Calculated properties

compound	space group	method	result
CuCoFeF6	P42nm	r2SCAN+U	m_e* (DOS) 5.3 mₑ; effective density of states in the conduction band at 300 K 3e+20 cm^-3; separation between the lowest conduction band and the next one of the same spin 0.00 eV; energy of the opposite-spin conduction band minimum above the CBM 2.40 eV; effective mass of a hole (m*_h) 11 mₑ; density-of-states mass m_d* for holes 12 mₑ
MgSnBr4	P2/m	r2SCAN+rVV10	distance to the convex hull 47 meV atom⁻¹; atomisation energy per atom 3.09 eV per atom; volumetric mass density 4.24 g/cm3; ΔE_f with SOC -1.216 eV per atom
Na3Ba2YbBiSb2	Amm2	r2SCAN+rVV10	nearest-neighbour Na–Bi distance 3.13 angstrom; nearest-neighbour Na–Sb distance 3.14 angstrom; nearest-neighbour Yb–Bi distance 3.33 angstrom; nearest-neighbour Ba–Sb distance 3.57 angstrom
SrCaZn2Ga2	P-3m1	DFT-r2SCAN	nearest-neighbour Zn–Ga distance 2.62 angstrom; nearest-neighbour Ca–Zn distance 3.05 angstrom; nearest-neighbour Sr–Ga distance 3.43 angstrom
Ta2GeC	P63/mmc	DFT-r2SCAN	nearest-neighbour Ta–C distance 2.21 angstrom; nearest-neighbour Ta–Ge distance 2.69 angstrom
Sr2Pt2Si	C2/c	DFT-r2SCAN	reflectivity at 450 nm 50 %; reflectivity at 550 nm 53 %; reflectivity at 633 nm 55 %; reflectivity at 650 nm 56 %
scandium antimonide	P6_3/mmc	r2SCAN+rVV10	calculated energy gap including spin-orbit interaction 0.00 eV
CsGdNiO3	Cmcm	r2SCAN+U	net spin moment 0.00 μ_B/atom
PdGaTeO6	C2/c	DFT-r2SCAN	m_e* (DOS) 1.7 mₑ; effective density of states in the conduction band at 300 K 5.6e+19 cm^-3; separation between the lowest conduction band and the next one of the same spin 0.51 eV; energy of the opposite-spin conduction band minimum above the CBM 0.21 eV; effective mass of a hole (m*_h) 1.7 mₑ; density-of-states mass m_d* for holes 2.1 mₑ
Y8SiAs3Te4	R-3m	r2SCAN+rVV10	bulk modulus 73 GPa
MnPtGeO6	P-31c	r2SCAN+U	depth of the other spin channel's band edge below the valence band maximum 0.18 eV; absolute difference between majority- and minority-spin CBM energies 1.39 eV
NiAuIn4	P4/mmm	DFT-r2SCAN	Fermi-level density of states 0.35 per eV per atom
CoMn2RuN4	P1	DFT-r2SCAN	mean Co Bader volume 9.5 Å^3; mean Mn Bader volume 9.0 Å^3; mean Ru Bader volume 13.6 Å^3; mean N Bader volume 10.8 Å^3
Y3Mg3N	Fd-3m	DFT-r2SCAN	reflectivity at 450 nm 47 %; reflectivity at 550 nm 46 %; reflectivity at 633 nm 56 %; reflectivity at 650 nm 58 %
LaRu2AlC	Cmcm	DFT-r2SCAN	bare Drude plasma energy 3.56 eV; minimum Drude plasma frequency over polarization directions 2.50 eV; lowest volume plasmon energy E_p 15.09 eV; plasmonic figure of merit −ε′/ε″ at 633 nm 0.04; α_s (opaque sample) 43 %; visible light transmittance of a 10 nm film 26 %
KYbMo2O8	Pbcn	DFT-r2SCAN	magnitude of e²qQ/h at the Mo site 4.69 MHz; highest NQR transition frequency for Mo 1.36 MHz